First-principles data

When Ti–N bond cleavage in Ti(OH)3-NHTi(OH)3 (a cluster model of an oxidized titanium nitride surface) by H2PO4⁻ in aqueous solution (3 additional explicit waters, etchant concentration 1 mol/L, via initial coordination of the entering group to the metal) is calculated with B3LYP-D4/C-PCM (remark: this method missed its lab check; the metal has fewer neighbors than in many solids, so may react far more easily than its film; the metal may hold too few waters; ωB97M-V's barriers on metals are below measured ones; forms with a further bridge, which can be much lower, were left out), the Gibbs energy rise at 25 °C (between the two points that set ωB97M-V's barrier) is 22.5 kJ/mol.